According to transition-state theory on RPBE with r²SCAN+rVV10's prefactor, a single Al adatom at an A step (with a square microfacet), with Mg in every second site of its edge, of Al(111) (remark: the same calculation in r2SCAN+rVV10 missed its lab check on barriers; the adatom is metastable, as it's lower once it enters or rearranges the surface; the added element's arrangement is assumed) has a Γ_hop per path for step descent at 25 °C of 78 s⁻¹, a Γ_hop per path for step descent at 100 °C of 14000 s⁻¹, a Γ_hop per path for step descent at 250 °C of 4.9e+06 s⁻¹ and a Γ_hop per path for step descent at 400 °C of 1.3e+08 s⁻¹.

According to r²SCAN+rVV10, a shorted capacitor of polar (Pca21) ZrO2 (001) between Mo(110) electrodes (8 cation planes thick, bcc Mo strained to fit the film, abrupt single-domain model, polarization counted from cubic fluorite, with 1/2 O removed and 1/2 F added for each outermost cation at its top interface, at the bottom electrode) (remark: this method missed its lab check; includes any change in the interface's bonding) has an electron barrier change ΔΦ_n upon polarization switching (away from the electrode minus toward it) of 0.03 eV and an effective interfacial screening length of 0.003 Å.

According to RPBE//rev-vdW-DF2, the reaction Ru(dmpd)2* → Ru(CH3C(CH)CHC(CH2)CH3)(dmpd)* + H* on Ru(0001) precovered with 1.3 dmpd per nm² (1.59 nm² cell, dmpd: 2,4-dimethylpentadienyl) has a transition-state destabilisation relative to the clean surface, both energies referenced to the gas (positive = less stable) of 0.96 eV.

At the HSE06 hybrid DFT level, a substitutional Pd impurity at the Ti site in rutile titanium dioxide (total spin moment of 2 μB in the +2 charge state and 1 μB in the +1 charge state) (remark: the same atoms are lower as another defect; depends on the cell's size; the host also self-traps holes; such energies were too low in their lab check) shows a vertical photoionization energy for hole emission from charge state +2 of 1.38 eV.

According to r²SCAN-D4//ωB97X-D3(BJ), the product complex of the gas-phase ligand exchange Cu(acac)2 + BCl3 → Cu(acac)Cl + BCl2OC(CH3)(CHC(CH3)(O)) (doublet; acac: acetylacetonate) (remark: not checked against measurements) has a H − H(separated reactants) at 298 K of -126.3 kJ mol⁻¹.

According to optB88-vdW//rev-vdW-DF2, an adlayer of dmap on Al/Cu-terminated η2-CuAl(001) (axes b < c < a) (1.48 nm² cell, dmap: 1-dimethylamino-2-propoxide) (remark: not checked against measurements; lies above a mixture of thinner and denser layers in rev-vdW-DF2) has an adlayer formation energy per adsorbate at 3.4 nm⁻², from CH4(g), H2O(g), NH3(g) and H2(g) of 2.58 eV.

At the HSE06 hybrid DFT level, a pair made of a substitutional Be impurity at the Ga site and a substitutional Ge impurity at the Ga site in beta-gallium oxide in C2/m (charge +1, spin 1/2, on the Ga site with 4 O at a mean 1.84 Å and the Ga site with 4 O at a mean 1.84 Å, about C1 symmetry, nucleus: Ge with 4 O at 1.76 to 1.78 Å, part of the defect, 3.35 Å from the atom with the most spin) (remark: the isotropic part lacks core polarization) shows a ⁷³Ge A-tensor principal component with the smallest absolute value of 0.14 MHz, a germanium-73 hyperfine tensor eigenvalue with the middle absolute value of 0.32 MHz and a largest-magnitude principal value of the ⁷³Ge hyperfine tensor of 0.33 MHz.

According to DD-PBE0 on HSE06 geometries, a pair made of a substitutional Si impurity at the Hf site and a substitutional Ta impurity at the Hf site in monoclinic hafnium oxide in P21/c (charge 0, spin 1/2, about C1 symmetry, nucleus: O with 1 Si at 1.70 Å and 2 Hf at 2.13 Å, 1.7 Å from the atom with the most spin) has a ¹⁷O hyperfine coupling (A_xx + A_yy + A_zz)/3 of -28.4 MHz, an axial component of the ¹⁷O hyperfine tensor, (A∥ − A_iso)/2 of -7.43 MHz, a ¹⁷O quadrupolar coupling constant C_Q of 2.54 MHz and a Voronoi spin population of the atom of 0.043 electrons.